compound & symmetry & case & method & result \\
\hline
rhombohedral CoAg & #166 & at 3 GPa & PBEsol & total density of states (TDOS) at E$_F$ 1.081 states/eV per atom; average band velocity magnitude at E$_F$ 3.419 10⁵ m/s; spin polarization near the Fermi level -74.50 %; largest single-site spin moment (m$_{max}$) 1.835 Bohr magnetons \\
NiAs-type RhBi & - & - & AM05 & total density of states (TDOS) at E$_F$ 0.610 states/eV per atom; average band velocity magnitude at E$_F$ 6.499 10⁵ m/s \\